{"compound": "Ni3Sn4(10-11) surface", "space_group": "R-3m", "system": "10.5 Å thick", "method": "PBEsol", "near-Fermi-level density of states (DOS, window half-width ≈ 0.2 eV) [states/eV per atom]": 0.547}
{"compound": "ordered Ta2Ga0.5Al0.5C(11-20) surface", "space_group": "P-6m2", "system": "6.2 Å thick", "method": "r2SCAN+D3(BJ)-ATM", "near-Fermi-level density of states (DOS, window half-width ≈ 0.2 eV) [states/eV per atom]": 0.531}
{"compound": "CaMgLa2", "space_group": "P4mm", "method": "r²SCAN", "near-Fermi-level density of states (DOS, window half-width ≈ 0.2 eV) [states/eV per atom]": 1.171, "average band velocity magnitude at E_F [10⁵ m/s]": 2.981}
{"compound": "PtAl4Ge", "space_group": "P4/mmm", "system": "(101) surface, 13.8 Å film", "method": "PBEsol", "near-Fermi-level density of states (DOS, window half-width ≈ 0.2 eV) [states/eV per atom]": 0.256}
{"compound": "Zr4CoGa(101) surface", "space_group": "P4/mcc", "system": "6.2 Å thick", "method": "r²SCAN", "near-Fermi-level density of states (DOS, window half-width ≈ 0.2 eV) [states/eV per atom]": 1.097}
{"compound": "Nb2Pd(100) surface", "space_group": "Fmmm", "system": "5.4 Å thick", "method": "HSE06", "near-Fermi-level density of states (DOS, window half-width ≈ 0.2 eV) [states/eV per atom]": 0.535}
{"compound": "Au5Zn2Al2(001) surface", "space_group": "C2/m", "system": "10.4 Å thick", "method": "TM", "near-Fermi-level density of states (DOS, window half-width ≈ 0.2 eV) [states/eV per atom]": 0.258}
{"compound": "CeIr2Ge2", "space_group": "P4/nmm", "method": "PBEsol", "remark": "doubtful", "near-Fermi-level density of states (DOS, window half-width ≈ 0.2 eV) [states/eV per atom]": 0.968}